Zr(CH3)F3* + H* → ZrF3* + CH4* on Al-terminated D0₂₃-ZrAl3(110)
functional: rev-vdW-DF2
remark: the saddle is only one stage's, and another may be higher; DFT didn't follow the whole path
d(Zr–C) at the transition state for the bond being cleaved: 2.39 Å
C-H bond length in the transition state (forming bond): 1.49 Å
magnitude of the imaginary frequency at the transition state in the rigid-slab approximation: 1017 cm⁻¹
q_Bader(ads) at the TS: -1.53 e
ZPE correction to E_a,fwd: 0.00 eV

the reaction PtF5* → PtF4* + F* on Pt(111)
functional: optB88-vdW//rev-vdW-DF2
remark: the same calculation in rev-vdW-DF2 missed its lab check
activation energy (E_a) relative to the adsorbed reactant state: 0.52 eV

amorphous In-Ga-Zn oxide (In:Ga:Zn = 3:2:1), In atom (with a share of the trapped electrons; neighbours O at 2.12, 2.20, 2.21 and 2.34 Å; nearest metal Ga at 2.69 Å; 4.77 Å from the defect) at interstitial H (charge -1; as a hydroxyl; nearest metals Ga at 2.3 Å, In at 2.5 Å, Ga at 2.5 Å, In at 2.6 Å and In at 2.9 Å)
functional: r²SCAN
remark: not checked against measurements; a learned potential made the glass; metals trap two of the electrons, and in HSE06 such forms are almost never as stable as charge +1; includes a lasting rearrangement of the glass; without the cell's charged background, about 0.2 eV higher per unit of positive charge; with the core hole its sign may differ
ΔE_B(In 1s, initial state) with respect to the pristine-film In average: 0.32 eV
initial-state In 1s core-level shift (CLS) from the same atom's binding energy in the pristine structure: 0.17 eV

Al(CH2CHCH2)(C2H5)2* on Al-terminated NiAl(100)
functional: rev-vdW-DF2
remark: this method missed its lab check on binding energies; some starts fell apart, so it may be short-lived
ΔG_ads (harmonic approximation, 200 °C, 10 Pa): -1.29 eV
ΔG_ads (harmonic approximation, 300 °C, 10 Pa): -0.97 eV
ΔG_ads (harmonic approximation, 400 °C, 10 Pa): -0.65 eV

gaseous Sn3(Me)6S3, from the crystal with space group P43212, 4 formula units per primitive cell
functional: rev-vdW-DF2
lowest harmonic vibrational frequency: 44 cm⁻¹

AlN, Ca dopant on an Al site neighboring a Zn dopant on an Al site, charge 0, spin 1, about C1 symmetry, nucleus: N with 3 Al at 1.90 to 1.94 Å and 1 Ca at 2.23 Å, with the most spin
functional: HSE06
site-projected net spin of p character (PAW sphere): 0.492 electrons

monoclinic HfO2, Sr dopant on a Hf site neighboring a Cu interstitial, charge 0, spin 1/2, about C1 symmetry, nucleus: O with 1 Cu at 1.90 Å, 2 Hf at 2.11 to 2.12 Å and 1 Sr at 2.42 Å, 1.9 Å from the atom with the most spin
functional: HSE06
site-projected net spin of p character (PAW sphere): 0.077 electrons

indium zinc oxide (amorphous, 1 In per 2 Zn), Zn atom (bonded to 5 O at 1.96 to 2.49 Å), defect-free, quenched sample 3
functional: LAK on r2SCAN geometries
remark: such values missed their lab check; a learned potential made the glass
⁶⁷Zn NMR quadrupolar coupling parameter C_Q: -11.7 MHz